Formula, Symmetry, System, Theory, Remark, Result
reaction Mo((CH3)3CN)2(N(CH3)2)2* → Mo((CH3)3CN)2(N(CH3)2)* + N(CH3)2* on Mo(110) precovered with 2.3 (CH3)3CN per nm², -, 1.75 nm² of surface per periodic cell, harmonic transition-state theory on rev-vdW-DF2, "this method missed its lab check on clean surfaces' barriers; may be too fast, as any rise to the separated fragments isn't counted", "log10 of the forward rate constant in s⁻¹ (200 °C) 8.0; log10 of the forward rate constant in s⁻¹ (300 °C) 8.9; log10 of the forward rate constant in s⁻¹ (400 °C) 9.5; log10 of the reaction probability per collision from the gas (300 °C, if the layer doesn't block it) -0.5"
monoclinic gallium(III) oxide, -, "Fe at the Ga position paired with In at the Ga position, charge +1, spin 2, on the Ga site with 6 O at a mean 2.00 Å and the Ga site with 6 O at a mean 2.00 Å, about C1 symmetry, nucleus: Ga with 4 O at 1.82 to 1.89 Å, 3.39 Å from the atom with the most spin", DFT-HSE06, the ground state is unsure, quadrupole coupling eQVzz/h of ⁶⁹Ga 23.5 MHz; field-gradient asymmetry η 0.37; net spin on the atom (in its Voronoi cell) 0.005 electrons; net s spin on the atom (in its PAW sphere) 0.002 electrons; net p spin on the atom (in its PAW sphere) 0.003 electrons; net d spin on the atom (in its PAW sphere) 0.001 electrons
amorphous Ru70Ta30 with one added Sn atom, -, "inserted into the largest voids, then relaxed, average over sites", DFT-r2SCAN, this method missed its lab check; a learned potential made the glass; single hops understate the barrier to diffusion, barrier of the easiest single hop 1.78 eV
"a single Ru adatom on hydroxylated monoclinic HfO2(-111), with 2.3 terminal OH and 2.3 bridging OH per nm²", -, unreacted with the surface, r2SCAN+rVV10, this method missed its lab check; the intact adatom is only metastable, binding energy against the free atom (positive if bound) 2.72 eV
the reaction W(C6H6)* → W(cyclo[CCHCHCHCHCH])* + H* on W(110), -, -, RPBE//rev-vdW-DF2, "an adsorbate's ring lies on the surface, and has nearly left its metal", activation barrier from the adsorbed reactant 0.90 eV
4H-SiC, P63mc, "Ga on Si's site next to interstitial C, in its lowest form at each charge", DFT-HSE06, not checked against measurements, "change in formation energy at a hydrostatic volume change of -1.5% (charge +1, Fermi level at the valence band top) 327 meV; change in formation energy at a hydrostatic volume change of +1.5% (charge +1, Fermi level at the valence band top) -320 meV; change in formation energy at -2% biaxial strain in the (001) plane (charge +1, Fermi level at the valence band top) 640 meV; change in formation energy at +2% biaxial strain in the (001) plane (charge +1, Fermi level at the valence band top) -515 meV; change in formation energy at -1% strain under uniaxial stress along [100] in the most favourable orientation (charge +1, Fermi level at the valence band top) 174 meV; change in formation energy at +1% strain under uniaxial stress along [100] in the most favourable orientation (charge +1, Fermi level at the valence band top) -87 meV"
wurtzite-type GaN with zinc substituted on 25% and tin on 25% of the cation sites, -, "no applied stress, one SQS realization with cell contents Ga24Zn12Sn12N48", HSE06 on r2SCAN+rVV10 geometries, this method missed its lab check, computed band gap (counting any defect levels) 1.19 eV
amorphous In-Ga oxide (In:Ga = 1:1), -, "Ga atom (neighbours O at 1.84, 1.85 and 1.87 Å; H at 1.65 Å; nearest metal Ga at 2.98 Å; 1.65 Å from the defect) at an O vacancy holding two H (charge 0; as two H on metals; the missing O was bonded to 3 Ga; nearest metals Ga at 1.6 Å, Ga at 2.1 Å, Ga at 2.4 Å, In at 3.3 Å and Ga at 3.4 Å)", DFT-r2SCAN, not checked against measurements; a learned potential made the glass; includes a lasting rearrangement of the glass; with the core hole its sign may differ, initial-state Ga 1s binding-energy shift (relative to its element's mean in the defect-free film) 0.42 eV; initial-state Ga 1s binding-energy shift (relative to the same atom without the defect) 0.34 eV
SiO2 on 4H-SiC(1-100), -, "O vacancy (charge 0; 2.6 Å into the amorphous SiO2 from the interface; nearest its centre are Si at 1.2 Å, Si at 1.4 Å and O at 2.2 Å) in a stack", PBEsol on HSE06 geometries, atoms' shifts narrowly missed their lab check; one small model of the interface, initial-state Si 2p binding-energy shift caused by the defect (mean over 2 atoms 3.7 Å from the defect's centre) -0.06 eV; initial-state O 1s binding-energy shift caused by the defect (mean over 2 atoms 3.7 Å from the defect's centre) -0.04 eV
amorphous In-Zn oxide (In:Zn = 1:3), -, "O atom (bonded to 4 Zn; 3.73 Å from the defect) at interstitial H (charge +1; as a hydroxyl; nearest metals Zn at 2.3 Å, Zn at 2.5 Å, In at 2.8 Å, In at 2.8 Å and In at 3.0 Å)", DFT-r2SCAN, such values missed their lab check; a learned potential made the glass; includes a lasting rearrangement of the glass, quadrupole coupling C_Q of ¹⁷O 1.59 MHz; field-gradient asymmetry η 0.78
zirconium, P63/mmc, "vacancy-mediated migration of Bi, Zr-site substitutional–vacancy pair, vacancy also on the Zr site", DFT-r2SCAN, this method missed its lab check on differences between solutes, activation energy of diffusion with equilibrium vacancies 2.76 eV; activation energy of diffusion at a fixed vacancy concentration 0.47 eV
amorphous Ga-Zn-O with Ga:Zn = 2:1, -, "Zn atom (bonded to 4 O; 3.03 Å from the defect) at an O vacancy holding one H (charge +1; as H on metal; the missing O was bonded to 2 Ga and 1 Zn; nearest metals Ga at 1.9 Å, Zn at 2.0 Å, Ga at 2.5 Å, Ga at 2.5 Å and Zn at 3.5 Å)", HSE06 on r2SCAN geometries, such values missed their lab check; a learned potential made the glass; includes a lasting rearrangement of the glass, quadrupole coupling C_Q of ⁶⁷Zn 10.0 MHz
amorphous Ga-Zn-O with Ga:Zn = 1:2, -, "Ga atom (bonded to 4 O at 1.79 to 1.89 Å), undefected host, quenched structure no. 5", r2SCAN with semicore states, "such values missed their lab check; a learned potential made the glass; the sign means little, as η is near 1", quadrupole coupling C_Q of ⁷¹Ga -20.4 MHz
cubic scandia, Ia-3, "Zr at the Sc position paired with Zr at the Sc position, ground-state configuration in each charge state", DFT-HSE06, the pair may not be bound; not checked against measurements, transition level above the valence band top at a hydrostatic volume change of -1.5% (+2/0) 4.762 eV; transition level above the valence band top at a hydrostatic volume change of +1.5% (+2/0) 4.733 eV; transition level above the valence band top at -2% biaxial strain in the (001) plane in the most favourable orientation (+2/0) 4.701 eV; transition level above the valence band top at +2% biaxial strain in the (001) plane in the most favourable orientation (+2/0) 4.635 eV; transition level above the valence band top at -1% strain under uniaxial stress along [110] in the most favourable orientation (+2/0) 4.730 eV; transition level above the valence band top at +1% strain under uniaxial stress along [110] in the most favourable orientation (+2/0) 4.716 eV
rhombohedral BTO, -, Mn at the Ti position, DFT-HSE06, the carriers may be the host's own; a charge may not be stable; this method missed its lab check, lowest stable charge -3 e
"amorphous multicomponent oxide with In, Ga and Zn cations in a mole ratio of 2:1:3", -, "Zn atom (bonded to 4 O; 3.27 Å from the defect) at an O vacancy (charge 0; the missing O was bonded to 1 In, 1 Ga and 1 Zn; nearest metals Ga at 1.7 Å, Zn at 1.7 Å, In at 2.2 Å, In at 3.0 Å and Zn at 3.3 Å)", HSE06 on r2SCAN geometries, such values missed their lab check; a learned potential made the glass, quadrupole coupling C_Q of ⁶⁷Zn 23.2 MHz
gaseous NbF5(NCMe), -, name: (acetonitrile)pentafluoroniobium, ωB97M-V//ωB97X-D3(BJ), -, Nb 4d share of the extra electron's orbital in the fragmented anion 69 %; F 2p share of the extra electron's orbital in the fragmented anion 21 %; share of the extra electron's orbital in the fragmented anion that lies outside the free atoms' occupied shells 10 %; root-mean-square radius of the extra electron's orbital in the fragmented anion 1.3 Å
the gas-phase protolysis Si(CH3)3(N(CH3)2) + PH3 → CH3Si(CH3)2PH2 + HN(CH3)2, -, -, PW6B95-D3(BJ)//ωB97X-D3(BJ), -, reaction enthalpy at 298 K 33.2 kJ/mol
first transition state in the aqueous cleavage of the Si-As bond of SiH2(OH)-AsH2 (a cluster model of arsenic-doped silicon) by F⁻ with NH4⁺, -, "3 further explicit waters, etchant at 1 mol/L, its parts already together, associative path; at this point: Si-F forms", B3LYP-D4/C-PCM, -, Si-As distance (bond to the leaving group) 2.384 Å; magnitude of the imaginary frequency 123 cm-1; Si-F distance (forming bond) 2.156 Å; angle between the forming bond and the bond to the leaving group 83 degrees
"amorphous multicomponent oxide with In, Ga and Zn cations in a mole ratio of 3:2:1", -, "O atom (bonded to 2 In, 1 Ga and 1 Zn at 1.97 to 2.19 Å), undefected host, quenched structure no. 6", r2SCAN with semicore states, such values missed their lab check; a learned potential made the glass, quadrupole coupling C_Q of ¹⁷O 1.78 MHz
low-cristobalite SiO2(101) (single-silanol coverage: 4.9 nm⁻²), -, "band of the Si-O stretch of O bonded to Mo and Si (mixed with the rock of CH3 bonded to N; one mode per cell) at the reacting site after the step O-H* + Mo(NtBu)2(NMe2)2 → O-Mo(NtBu)2(NMe2)* + HNMe2, cell covering 1.6 square nanometres", rev-vdW-DF2, not checked against measurements; the product may have lower forms, "infrared intensity (per cell, field normal to the surface) 13 km/mol"
"Pca2₁ HfO2 with 12.5% Y on cation sites, compensated by vacancies on 3.12% of O sites", -, "epitaxial constraint: polar phase (001), biaxial strain 0%, orientation of lowest energy for this phase, 1 SQS, Hf28Y4O62", r2SCAN+rVV10, -, volume per cation site 33.87 Å³; mean in-plane stress (positive if tensile) 0.0 GPa
diamond-cubic germanium, -, "substitutional Bi paired with substitutional C, at the measured lattice, charge -1, C3v symmetry, atom: the defect's C, with 3 Ge and 1 Bi as neighbours", DFT-r2SCAN, the structure may be metastable in r2SCAN; may depend on the cell's size and k-points, "on-site force constant (stiffest axis, with all other atoms held) 14.2 eV/Å²; on-site force constant (middle axis, with all other atoms held) 14.1 eV/Å²; on-site force constant (softest axis, with all other atoms held) 2.60 eV/Å²"
"WF6 on GaAs(110) with OH on all top Ga sites and H on all top As sites, one per site", -, "molecular adsorption, coverage 0.74 nm⁻²", r2SCAN+rVV10, "the surface is metastable, as it has a lower form; at best metastable, as a reacted form is lower in r2SCAN+rVV10", deformation energy of the surface 0.70 eV; deformation energy of the adsorbate 1.80 eV; interaction energy of the deformed adsorbate and surface -3.69 eV; nonlocal dispersion term of the adsorption energy -0.39 eV
reaction 3 MoBr4(g) + SiHCl3(g) + 11/2 H2(g) → Mo3Si(s) + 3/2 Br2(g) + 9 HBr(g) + 3 HCl(g), -, -, ωB97M(2) with measured sublimation enthalpies and rev-vdW-DF2's formation energy of the solid, the same calculation in ωB97M-V missed its lab check, reaction enthalpy at 298 K 3.05 eV
bare Pt(111), -, "O atom (bonded to Ru, and to Pt of the surface; one of 3 alike) of intact adsorbed RuO4, coverage 0.94 per nm²", PBEsol ΔSCF on r2SCAN+rVV10 geometries, not checked against measurements, "core-level O 1s binding-energy shift (relative to O bonded to Ru in gaseous RuO4, after adding the adsorbate-free surface's work function) -3.58 eV"
C6H6 on the Si/Ti-terminated (0001) surface of Ti5Si3, -, -, detailed balance with unit sticking on RPBE//rev-vdW-DF2, the same calculation in rev-vdW-DF2 missed its lab check on binding energies; the program warned about an electronic state, log10 of the desorption rate constant in s⁻¹ (200 °C) 12.9; log10 of the desorption rate constant in s⁻¹ (300 °C) 13.6; log10 of the desorption rate constant in s⁻¹ (400 °C) 14.0
Ag3Sn, Pmmn, "D0a structure, axes b < c < a", DFT-r2SCAN, -, "Bader charge of Sn (on the site beside 12 Ag) 0.25 e; Bader charge of Ag (on the site beside 8 Ag and 4 Sn, the lower of its 2 distinct values) -0.09 e; Bader charge of Ag (on the site beside 8 Ag and 4 Sn, the higher of its 2 distinct values) -0.07 e"
diamond cubic silicon, -, "substitutional Ge paired with substitutional Se, +1 charge state, S = 1/2, near-C3v symmetry", DD-PBE0 on HSE06 geometries, probably depends on the cell's size, net spin on all the Ge atoms 0.13 electrons; net spin on all the Se atoms 0.03 electrons; net spin on all the Si atoms 0.84 electrons
isolated Au atom adsorbed on graphene at +3% biaxial strain, -, -, transition-state theory on PBEsol with r2SCAN+rVV10's prefactor, "the same calculation in r2SCAN+rVV10 missed its lab check on barriers; only a scale, as the barrier is under 3 kT", rate per path of hopping in the easiest direction (25 °C) 1.5e+11 s⁻¹; rate per path of hopping in the easiest direction (100 °C) 2e+11 s⁻¹; rate per path of hopping in the easiest direction (250 °C) 2.8e+11 s⁻¹; rate per path of hopping in the easiest direction (400 °C) 3.3e+11 s⁻¹
unmodified RuO2 (110) surface, -, "ordered monolayer of the thiol C8H18S (R-SH → RS* + H*, R = octyl, H* on a surface anion), 3.4 × 10¹⁴ molecules/cm², 2 per cell", optB88-vdW on rev-vdW-DF2 geometries, "not checked against measurements; r2SCAN+rVV10's magnetism here may be an artefact; without spin, though the layer may be magnetic", "reaction energy per molecule (from the uncoated surface and the gas, negative if favourable) -2.95 eV"
amorphous In-Zn-O with In:Zn = 1:2, -, "O atom (bonded to 1 In and 3 Zn; 2.60 Å from the defect) at an O vacancy holding two H (charge 0; as two H on metals; the missing O was bonded to 1 In and 3 Zn; nearest metals Zn at 1.8 Å, In at 1.8 Å, Zn at 2.2 Å, Zn at 2.7 Å and In at 3.2 Å)", HSE06 on r2SCAN geometries, such values missed their lab check; a learned potential made the glass, quadrupole coupling C_Q of ¹⁷O 3.55 MHz